Calculated properties

Crystal & Functional & Remark & Result \\
\hline
tetragonal CoSn$_{2}$(110) grown on CsCl-type YAg(110) & r2SCAN+rVV10 & - & work of separation per unit area 2.47 J m⁻²; minimum distance across the interface d$_{min}$ 2.66 angstrom; Φ(film) − Φ(substrate) 1.12 eV \\
hexagonal YB$_{2}$(10$\bar{1}$1) grown on polar orthorhombic ZrO$_{2}$(100) & r2SCAN+rVV10 & this method failed a lab check: work of separation & work of separation per unit area 1.68 J m⁻² \\